DFT results

clean W(110), reaction [C5H4N]* + Mo(PhEt)2 → [C5H4N]Mo(PhEt)* + PhEt (Mo(PhEt)2 = bis(ethylbenzene)molybdenum) at a full inhibitor layer of pyridine (bound by pyridine → C5H4N* + ½ H2; 4.7 per nm²), 10 Pa gas pressure, 1.48 nm² cell / transition-state theory on rev-vdW-DF2//r²SCAN+rVV10 (remark: not checked against measurements; from a constrained structure, not a true saddle; with estimated vibrations) / log10 k_fwd (k_fwd in s⁻¹, adsorbed reactant) at 250 °C -34.4
clean Ru(0001), reaction TiCl4 → TiCl3* + Cl* at a full inhibitor layer of acetic acid (bound by AcOH → C2H3O2* + ½ H2; 7.6 per nm²), less one molecule per cell,, 10 Pa gas pressure, 1.57 nm² cell / transition-state theory on rev-vdW-DF2//r²SCAN+rVV10 (remark: not checked against measurements; from a constrained structure, not a true saddle; includes a rearrangement of the surface; the top may be a constrained point on the way into the layer; with estimated vibrations) / log10 k_fwd (k_fwd in s⁻¹, adsorbed reactant) at 250 °C 3.9